First-principles data

crystal & space group & case & observed & theory & remark & result \\
\hline
graphite (carbon) & No. 194 & cobalt at a substitutional site (Co$_{\mathrm{C}}$) (site 1 of 2), Co doping level: 6.25% & - & rev-vdW-DF2 & - & reflectance at 589 nm 22.62 %; refractive index at 589 nm 1.979 \\
cubic tin disulfide & No. 205 & - & SnS2 (CdI2 type, P-3m1): refractive index 2.72 (single crystal, at 2100 nm, in the basal plane, 300 K, reflectivity) & PBEsol & - & reflectance at 589 nm 42.41 %; refractive index at 589 nm 3.236; extinction coefficient at 589 nm 2.129; refractive index at 193 nm 1.659; extinction coefficient at 193 nm 2.102 \\
Ca6PtO8 & Fm-3m & neutral O vacancy (6-fold site), 30-atom cell & - & PBEsol & doubtful: the moment doesn't fit the electron count, so bands are partly filled on this k-mesh & reflectance at 589 nm 16.36 %; refractive index at 589 nm 2.306; extinction coefficient at 589 nm 0.315; refractive index at 193 nm 1.543; extinction coefficient at 193 nm 0.710 \\
monoclinic Ge$_{6}$HfSi$_{2}$TiW$_{2}$ & No. 5 & - & - & LDA & - & reflectance at 589 nm 52.82 %; refractive index at 589 nm 4.263; extinction coefficient at 589 nm 2.906; refractive index at 193 nm 1.571; extinction coefficient at 193 nm 3.461 \\
monoclinic BeHg$_{3}$Te$_{5}$Zn & No. 6 & - & - & PBEsol & - & reflectance at 589 nm 38.98 %; refractive index at 589 nm 3.588; extinction coefficient at 589 nm 1.572; refractive index at 193 nm 1.184; extinction coefficient at 193 nm 2.217 \\
trigonal C$_{12}$Hf$_{3}$Si$_{6}$WZr$_{2}$ & No. 157 & - & - & r²SCAN & - & reflectance at 589 nm 28.73 %; refractive index at 589 nm 3.045; extinction coefficient at 589 nm 0.854; refractive index at 193 nm 2.649; extinction coefficient at 193 nm 2.211 \\
rhombohedral Mn$_{3}$O$_{6}$W & No. 148 & tantalum dopant on a tungsten site (Ta$_{\mathrm{W}}$) (site 1 of 2), substituted fraction x = 1/4 & - & PBEsol & not the ground state; doubtful: two programs disagree under PBEsol & reflectance at 589 nm 15.29 %; extinction coefficient at 589 nm 0.641; extinction coefficient at 193 nm 1.347 \\
In6GaBi & P4/mmm & - & - & PBEsol & - & reflectance at 589 nm 85.72 %; refractive index at 589 nm 1.568; extinction coefficient at 589 nm 6.109; refractive index at 193 nm 0.138; extinction coefficient at 193 nm 1.931 \\
rhombohedral CdF$_{6}$Ni & No. 148 & - & - & PBEsol & doubtful: two programs disagree under PBEsol & reflectance at 589 nm 18.29 %; refractive index at 589 nm 2.295; extinction coefficient at 589 nm 0.614 \\
NaCl-type cadmium telluride & - & - & CdTe (zincblende, F-43m): refractive index 2.84 (single crystal, at 1000 nm) & r²SCAN & - & reflectance at 589 nm 38.31 %; refractive index at 589 nm 4.120; extinction coefficient at 589 nm 0.707; refractive index at 193 nm 1.113 \\
orthorhombic copper germanium telluride & No. 36 & - & - & r²SCAN & - & reflectance at 589 nm 36.37 %; refractive index at 589 nm 3.237; extinction coefficient at 589 nm 1.548; refractive index at 193 nm 1.891; extinction coefficient at 193 nm 2.187 \\
monoclinic Hf$_{2}$MoO$_{6}$ & No. 12 & - & - & r²SCAN & - & reflectance at 589 nm 16.67 %; refractive index at 589 nm 2.380; extinction coefficient at 589 nm 0.023; refractive index at 193 nm 2.487; extinction coefficient at 193 nm 0.788 \\
tetragonal Os$_{3}$RuTa$_{12}$ & No. 139 & - & - & r²SCAN & - & reflectance at 589 nm 53.09 %; refractive index at 589 nm 3.410; extinction coefficient at 589 nm 3.103; refractive index at 193 nm 1.824; extinction coefficient at 193 nm 3.112 \\
tetragonal CdO$_{5}$Zn$_{4}$ & No. 82 & - & - & HSE06 & - & reflectance at 589 nm 17.56 %; refractive index at 589 nm 2.370; extinction coefficient at 589 nm 0.378; refractive index at 193 nm 1.863; extinction coefficient at 193 nm 0.407 \\
CuAl2-type CuIn$_{2}$ & - & - & - & r²SCAN & - & reflectance at 589 nm 80.67 %; refractive index at 589 nm 2.065; extinction coefficient at 589 nm 5.774; refractive index at 193 nm 0.415; extinction coefficient at 193 nm 1.980 \\
rhombohedral Ba$_{2}$IrS$_{6}$Sr$_{2}$ & No. 155 & - & - & MN12-L & - & reflectance at 589 nm 18.86 %; refractive index at 589 nm 2.530; extinction coefficient at 589 nm 0.104; refractive index at 193 nm 2.064; extinction coefficient at 193 nm 1.402 \\